Computed values

r2SCAN ΔSCF on r2SCAN+rVV10 geometries gives a surface Cu atom (bonded to 2 H and O, and to Si of the adsorbate; 0.3 Å below the adsorbate-free surface's top heavy atom) beside reacted SiH3(NiPr2) (split into C6H16NSi (on Cu and O) and H (on Cu)) on bare Cu2O (111) substrate (coverage = 0.81/nm2) (remark: its lab check passed, but had no case like this; another termination may be more stable; the surface is metastable, as it has a lower form; includes a rearrangement of the slab; its calibration, in a metal, may not carry over; other products may be lower; less sure for a transition metal in a compound) a core-level Cu 2p3/2 binding energy (from the vacuum level of the adsorbate-free surface, calibrated to one measured line) of 938.08 eV.
r2SCAN ΔSCF on r2SCAN+rVV10 geometries predicts that a surface Cu atom (bonded to 8 Cu, and to N of the adsorbate; 0.1 Å above the adsorbate-free surface's top heavy atom) beside reacted N2O (split into N2 (on Cu) and O (on Cu)) on bare Cu(100) surface (coverage = 0.99/nm2) (remark: other products may be lower) has a core-level Cu 2p3/2 binding energy (from the Fermi level, calibrated to one measured line) of 932.82 eV, a core-level Cu 2p3/2 binding-energy shift (relative to the substrate's own line) of 0.01 eV, an initial-state part of the Cu 2p3/2 shift (relative to the substrate's own line) of 0.01 eV and a final-state (screening) part of the Cu 2p3/2 shift (relative to the substrate's own line) of 0.00 eV.